A Ga atom (bonded to 4 O at 1.82 to 1.89 Å) in amorphous InGaZnO4 (cooled at 270 K/ps) (defect-free, quenched sample 2) was studied in DFT-r2SCAN (remark: such values missed their lab check; a learned potential made the glass), where its nuclear quadrupole coupling constant C_Q of ⁷¹Ga equals 15.0 MHz and its quadrupolar asymmetry equals 0.38.
Within r²SCAN with semicore states, a Ga atom (bonded to 4 O at 1.80 to 1.84 Å) in Ga2O3 with an amorphous structure (undefected host, quenched structure no. 4) (remark: such values missed their lab check; a learned potential made the glass) is found to have a nuclear quadrupole coupling constant C_Q of ⁷¹Ga of 14.9 MHz.
A Ga atom (with a share of the trapped electrons; neighbours O at 1.90, 1.92 and 1.93 Å; nearest metal Ga at 2.57 Å; 1.55 Å from the defect) at an O vacancy (charge 0; the missing O was bonded to 2 Ga and 1 Zn; nearest metals Ga at 1.5 Å, Ga at 1.8 Å, Zn at 2.7 Å, Ga at 3.4 Å and Zn at 3.5 Å) in amorphous In-Ga-Zn-O (In:Ga:Zn = 1:3:2) was studied in LAK on r²SCAN geometries (remark: such values missed their lab check; a learned potential made the glass), where its nuclear quadrupole coupling constant C_Q of ⁷¹Ga equals -16.3 MHz and its quadrupolar asymmetry equals 0.46.